Task: estimate the r²SCAN+rVV10 result for the reaction Zn(C2H5)2(g) + NH2* → NH(ZnC2H5)* + C2H6(g) (exchange with a surface group; the two bonds swap partners) at a surface Ga atom on H/GaN(0001), with the reaction site excluded from the H coverage (H on three top atoms in four, a neighbouring Ga bears H, 1.05 nm² cell) (remark: the saddle covers only a later part of the step; the surface rearranged as it relaxed).
Answer: d(Zn–N) at the TS (bond formed) 1.88 Å, d(C–H) at the TS (bond formed) 1.31 Å, d(Zn–C) at the TS (bond cleaved) 3.64 Å, d(N–H) at the TS (bond cleaved) 1.52 Å and lower bound on the imaginary frequency of the transition state 1071 cm⁻¹